Calculated properties

1. trigonal ZnCd₅S₃Se₃ (P3m1, #156), neutral Se vacancy (site 2 of 3), 48-atom host supercell, chemical potentials taken from the elemental phases: DFT-PBEsol E_f 2.6 eV
2. MoS₂, neutral Mo vacancy in a sheet, 36-atom supercell at +1.5% equibiaxial in-plane strain, sulfur-rich environment: DFT-PBE (remark: doubtful: it includes the strain energy of another functional's geometry) E_f 4.5 eV
3. hexagonal Al₃ScC₃ (P6₃/mmc, #194), neutral O in an interstitial position, 42-atom host supercell, chemical potentials taken from the elemental phases: DFT-PBEsol E_f 0.6 eV
4. tetragonal Sn₂CGe (P4̄m2, #115), neutral native Sn interstitial, 32-atom host supercell, chemical potentials taken from the elemental phases: PBE+D3(BJ) (remark: doubtful: it includes the strain energy of another functional's geometry) E_f 1.6 eV
5. trigonal Al₂Ga₃InN₆ (P3m1, #156), neutral N vacancy (site 1 of 6), 36-atom host supercell, chemical potentials taken from the elemental phases: DFT-PBE E_f 3.4 eV
6. trigonal ordered GaSe₀.₈₇₅S₀.₁₂₅ (P3m1, #156), neutral Se vacancy (site 3 of 7), 48-atom host supercell, chemical potentials taken from the elemental phases: PET-OMat-S+D3(BJ) (machine-learned potential) E_f 2.7 eV
7. hexagonal WNbS₂Se₂ (P6̄m2, #187), neutral O in an interstitial position, 24-atom host supercell, chemical potentials taken from the elemental phases: DFT-PBE (remark: doubtful: it includes the strain energy of another functional's geometry) E_f -0.1 eV
8. Ga2TeSe (P-3m1), neutral Cu interstitial, 32-atom cell, from the pure elements: PBE+D3 (remark: doubtful: it includes the strain energy of another functional's geometry) E_f 1.4 eV
9. orthorhombic NbScSi₂ (Pmc2₁, #26), neutral Si vacancy (next to 4 Nb, 3 Sc and 2 Si), 32-atom host supercell, chemical potentials taken from the elemental phases: DFT (r2SCAN) (remark: doubtful: it includes the strain energy of another functional's geometry) E_f 2.4 eV
10. rutile GeO2 (P42/mnm), neutral O vacancy, 48-atom cell, O-rich: SevenNet-l3i5+D3(BJ) (machine-learned potential) E_f 4.4 eV
11. hexagonal TaMoS₄ (P6̄m2, #187), neutral Mo vacancy, 24-atom host supercell, chemical potentials taken from the elemental phases: r2SCAN+rVV10 (remark: doubtful: it includes the strain energy of another functional's geometry) E_f 7.1 eV
12. trigonal SnTaZrSe₆ (P3m1, #156), neutral Sn-on-Zr antisite defect, 36-atom host supercell, chemical potentials taken from the elemental phases: r2SCAN+D3(BJ) E_f 4.0 eV
13. monoclinic Al₃AgLi₂O₆ (C2/m, #12), neutral Li-on-Al antisite defect (site 1 of 2), 36-atom host supercell, chemical potentials taken from the elemental phases: DFT-PBE E_f 4.4 eV
14. orthorhombic ordered Ge₀.₅Si₀.₅O₂ (C222₁, #20), neutral native Si interstitial, 24-atom host supercell, chemical potentials taken from the elemental phases: DFT-PBEsol E_f 2.6 eV
15. orthorhombic Pb₃S₂Se (Immm, #71), neutral Pb-on-Se antisite defect, 30-atom host supercell, chemical potentials taken from the elemental phases: r2SCAN+rVV10 (remark: doubtful: it includes the strain energy of another functional's geometry) E_f 3.0 eV
16. rhombohedral ordered SnS₁.₅Te₀.₅ (R3̄m, #166), neutral H in an interstitial position, 24-atom host supercell, chemical potentials taken from the elemental phases: DFT (r2SCAN) (remark: doubtful: it includes the strain energy of another functional's geometry) E_f 0.5 eV
17. GeSi2N4 (P21/m), neutral N interstitial, 28-atom cell, from the pure elements: DFT (r2SCAN) (remark: doubtful: it includes the strain energy of another functional's geometry) E_f 4.9 eV
18. tetragonal Mn₂ZnSe₄ (I4₁/amd, #141), neutral Mn-on-Zn antisite defect, 28-atom host supercell, chemical potentials taken from the elemental phases: DFT-PBE E_f 0.5 eV
19. orthorhombic BeZrSi (Cmcm, #63), neutral Si vacancy, +0.75% biaxial strain in the (101̄0) plane of the ordered structure, 24-atom supercell, referenced to the pure elements: PET-OMat-S+D3(BJ) (machine-learned potential) E_f 3.7 eV
20. monoclinic AlGa₅PAs₅ (Pm, #6), neutral As-on-Ga antisite defect (site 5 of 5), 24-atom host supercell, chemical potentials taken from the elemental phases: DFT (r2SCAN) (remark: doubtful: it includes the strain energy of another functional's geometry) E_f 2.3 eV
21. Sc4Ir7Si6 (Im-3m), neutral Sc vacancy, 34-atom cell, from the pure elements: PET-MAD-S 1.6 (machine-learned potential) E_f 4.4 eV
22. cubic Ni₄MoTi (F4̄3m, #216), neutral Ti vacancy, 24-atom host supercell, chemical potentials taken from the elemental phases: SCAN (remark: doubtful: it includes the strain energy of another functional's geometry) E_f 3.8 eV
23. Ga2AlAs3 (Pm), neutral Al vacancy (site 2 of 2), 24-atom cell, from the pure elements: RPBE (remark: doubtful: it includes the strain energy of another functional's geometry) E_f 3.2 eV
24. Cd4ZnTe5 (Cm), neutral Te vacancy (site 2 of 5), 30-atom cell, from the pure elements: PET-OMAD-S (machine-learned potential) E_f 2.4 eV
25. wurtzite AlP (P63mc), neutral P vacancy, 36-atom cell, P-rich: DFT-PBEsol (remark: doubtful) E_f 3.9 eV
26. tetragonal ZnCu₂SiSe₄ (I4̄, #82), neutral Zn-on-Cu antisite defect (site 2 of 2), 32-atom host supercell, chemical potentials taken from the elemental phases: DFT-PBEsol E_f 0.6 eV
27. soda niter (NaNO₃), neutral native N interstitial, 30-atom host supercell, chemical potentials taken from the elemental phases: RPBE (remark: doubtful: it includes the strain energy of another functional's geometry) E_f 2.4 eV
28. orthorhombic GaInAsP (Pmm2, #25), neutral Ga vacancy (site 2 of 3), 24-atom host supercell, chemical potentials taken from the elemental phases: PET-OMat-S (machine-learned potential) E_f 3.5 eV
29. monoclinic YLaO₃ (P2₁/m, #11), neutral La vacancy, 30-atom host supercell, chemical potentials taken from the elemental phases: RPBE (remark: doubtful: it includes the strain energy of another functional's geometry) E_f 11.2 eV
30. Cd2AsI (R3m), neutral Cd-on-As antisite, 28-atom cell, from the pure elements: DFT-PBE (remark: doubtful: it includes the strain energy of another functional's geometry) E_f 1.6 eV
31. rhombohedral AlTlSSe (R3m, #160), neutral Al-on-Se antisite defect, 28-atom host supercell, chemical potentials taken from the elemental phases: DFT-PBEsol E_f 3.1 eV
32. δ-Ni₂Al₃, neutral Ni vacancy, in the aluminum-rich limit, using a cell of 30 atoms: DFT (LDA) (remark: doubtful: it includes the strain energy of another functional's geometry) E_f 0.6 eV